DFT results

compound & case & method & remark & lower limit of log₁₀[r_uptake(Cl-terminated Si)/r_uptake(SiO2)] at 150 °C & lower limit of log₁₀[r_uptake(Cl-terminated Si)/r_uptake(SiO2)] at 250 °C & lower limit of log₁₀[r_uptake(Cl-terminated Si)/r_uptake(SiO2)] at 350 °C & upper bound on log10 of the ratio of the uptake rate on Cl-terminated Si to that on SiO2 at 150 °C & upper bound on log10 of the ratio of the uptake rate on Cl-terminated Si to that on SiO2 at 250 °C & upper bound on log10 of the ratio of the uptake rate on Cl-terminated Si to that on SiO2 at 350 °C \\
\hline
chlorine-terminated silicon (100) (2×1, one chlorine per dimer atom) compared to amorphous SiO2 with 4.1 OH groups per square nanometer & initial uptake of bis(ethylbenzene)molybdenum with no inhibitor, precursor pressure at the surface 10 Pa & transition-state theory on optB88-vdW//r2SCAN+rVV10 (no better than guessing on published processes) & r2SCAN+rVV10 missed its lab check on sticking probabilities; first steps on ideal surfaces, not a film's selectivity; one patch of a glass that a learned potential made; the limits are for a further step that takes 1 s or no time; the slab has a lower form; this approach missed its lab check on selectivity; uptake on Cl-terminated Si is rough; uptake on SiO2 is rough & -17.7 & -13.7 & -11.7 & 3.2 & -9.4 & -5.9 \\